| crystal | space group | functional | mean Bader charge (Mn) [e] | mean Bader charge (Ti) [e] | mean Bader charge (N) [e] |
|---|---|---|---|---|---|
| manganese titanium nitride (MnTi4N5) | No. 139 | DFT (r2SCAN) | 1.43 | 1.87 | -1.78 |